DFT results

formula  space group  case  experimental value  method  remark  E_vac − EF [eV]
CoSi2  -  (597) surface, fluorite structure, unreconstructed, terrace ending in a whole Si-Co-Si layer, vicinal to (111), third lowest-energy edge termination in PBEsol at midway chemical potentials, whose least coordinated atom is Co with 4 neighbours, with 1 fewer Si atom per period than the crystal and its terraces would have  -  r2SCAN+rVV10 on rescaled PBEsol geometries  not checked against measurements  4.9
cobalt  #225  (553) surface, miscut from (111), without reconstruction  Co (fcc, Fm-3m): work function = 5 eV  RPBE on rescaled PBEsol geometries  not checked against measurements  4.5